Within r2SCAN+rVV10, C12H24Cl2CuN4O18Sr2 (space group P-1) is found to have an electron occupation of the 2p subshell per nitrogen atom of 3.3, an occupied N 2p band centre relative to the VBM of -4.85 eV, an electron occupation of the 1s subshell per hydrogen atom of 0.4, an occupied H 1s band centre relative to the VBM of -7.13 eV, an electron occupation of the 3p subshell per chlorine atom of 5.7 and an occupied Cl 3p band centre relative to the VBM of -1.61 eV.

Lu5Ge3O (space group I4/mcm) was studied in r2SCAN, where its electron occupation of the 5d subshell per lutetium atom equals 2.0, its EF-referenced center of mass of the occupied Lu 5d partial DOS equals -3.18 eV, its electron occupation of the 4f subshell per lutetium atom equals 14, its EF-referenced center of mass of the occupied Lu 4f partial DOS equals -5.33 eV, its electron occupation of the 4s subshell per germanium atom equals 1.3 and its EF-referenced center of mass of the occupied Ge 4s partial DOS equals -8.88 eV.

Within r2SCAN, InAsO3 (space group R3m) is found to have an electron occupation of the 5s subshell per indium atom of 0.6, an occupied In 5s band centre relative to the VBM of -4.80 eV, an electron occupation of the 5p subshell per indium atom of 0.8, an occupied In 5p band centre relative to the VBM of -3.15 eV, an electron occupation of the 4s subshell per arsenic atom of 1.3 and an occupied As 4s band centre relative to the VBM of -6.49 eV.

Fe6ZnInN2 (space group R-3m) was studied in r2SCAN, where its electron occupation of the 5p subshell per indium atom equals 2.8, its EF-referenced center of mass of the occupied In 5p partial DOS equals -3.83 eV, its electron occupation of the 2p subshell per nitrogen atom equals 4.3 and its EF-referenced center of mass of the occupied N 2p partial DOS equals -6.94 eV.

FeZr6Br14 (space group Cmce) was studied in r2SCAN+rVV10, where its electron occupation of the 3d subshell per iron atom equals 6.8, its occupied Fe 3d band centre relative to the VBM equals -1.59 eV, its electron occupation of the 4d subshell per zirconium atom equals 2.8, its occupied Zr 4d band centre relative to the VBM equals -2.65 eV, its electron occupation of the 4p subshell per bromine atom equals 5.3 and its occupied Br 4p band centre relative to the VBM equals -3.52 eV.

K2AcRhO5 (space group Immm) was studied in r2SCAN, where its electron occupation of the 5f subshell per actinium atom equals 0.4, its EF-referenced center of mass of the occupied Ac 5f partial DOS equals -2.58 eV, its electron occupation of the 2p subshell per oxygen atom equals 4.9 and its EF-referenced center of mass of the occupied O 2p partial DOS equals -2.55 eV.

Ba3Sr8Ca3 (space group C2/m) was studied in r2SCAN, where its electron occupation of the 5p subshell per barium atom equals 6.0 and its EF-referenced center of mass of the occupied Ba 5p partial DOS equals -14.71 eV.

Within r2SCAN+U+rVV10, NaMnBr3 (space group R-3) is found to have an electron occupation of the 3d subshell per manganese atom of 5.2, an occupied Mn 3d band centre relative to the VBM of -3.12 eV, an electron occupation of the 4p subshell per bromine atom of 5.7 and an occupied Br 4p band centre relative to the VBM of -1.85 eV.

Within r2SCAN+rVV10, C10H10Cl2N2O (space group P-1) is found to have an electron occupation of the 2p subshell per nitrogen atom of 3.4, an occupied N 2p band centre relative to the VBM of -4.84 eV, an electron occupation of the 3p subshell per chlorine atom of 5.1 and an occupied Cl 3p band centre relative to the VBM of -3.18 eV.

Within r2SCAN, Ti2Fe2IrPtGa2 (space group P-4m2) is found to have an electron occupation of the 5d subshell per platinum atom of 8.9, an EF-referenced center of mass of the occupied Pt 5d partial DOS of -4.47 eV, an electron occupation of the 4s subshell per gallium atom of 1.2, an EF-referenced center of mass of the occupied Ga 4s partial DOS of -7.79 eV, an electron occupation of the 4p subshell per gallium atom of 2.6 and an EF-referenced center of mass of the occupied Ga 4p partial DOS of -3.93 eV.

Ca2Zn4GaGe3 (space group P-4m2) was studied in r2SCAN, where its electron occupation of the 3d subshell per zinc atom equals 10, its EF-referenced center of mass of the occupied Zn 3d partial DOS equals -7.91 eV, its electron occupation of the 4s subshell per gallium atom equals 1.5, its EF-referenced center of mass of the occupied Ga 4s partial DOS equals -6.24 eV, its electron occupation of the 4p subshell per gallium atom equals 2.8 and its EF-referenced center of mass of the occupied Ga 4p partial DOS equals -3.40 eV.

Within r2SCAN+rVV10, Cd3ZnTe4 (space group P-43m) is found to have an electron occupation of the 5p subshell per tellurium atom of 5.1 and an occupied Te 5p band centre relative to the VBM of -2.09 eV.